DFT results

beta-silicon nitride, pair made of Si-site Ge and N-site C (Ge_{Si}–C_{N}) by HSE06 => binding energy Eb (> 0 is attractive) for Fermi energy at the valence band edge 0.30 eV, binding energy Eb (> 0 is attractive) for Fermi energy at mid-gap 0.23 eV, binding energy Eb (> 0 is attractive) for neutral pair from neutral constituents 0.22 eV
rhombohedral Sr5Al9 (R-3m), (0001) facet, top layer Sr, then Al and, on the other side, top layer Al, then Sr by r²SCAN => average surface energy 0.66 J m⁻², mean tensile surface stress averaged over in-plane directions 0.6 N/m
orthorhombic BiScO4 (Cmmm), Sc-site Mg (Mg_{Sc}), in equilibrium with the host's decomposition products by r²SCAN with HSE06 band edges (remark: further charges may be stable) => energy of formation for net charge +1 with the electron chemical potential at the VBM 1.94 eV, energy of formation for net charge 0 with the electron chemical potential at the VBM 1.55 eV, energy of formation for net charge -1 with the electron chemical potential at the VBM 2.04 eV
orthorhombic Sr2HfS4 (Pbam), (010) facet, top layer S, then Hf, from the bulk band edges by r²SCAN+rVV10 => VBM depth below vacuum 6.19 eV